Simulation summary

formula, space group, method, volume [Å³ per atom]
Ti5NbCo4, "P4/mmm, #123", DFT (PBEsol), 14
Ta2Rh2In, "I4/mmm, #139", DFT (PBEsol), 17
RhPt2Cu2Ni3, "C2/m, #12", r2SCAN meta-GGA, 12
Pt4Pd3, Immm, EAM (force field), 15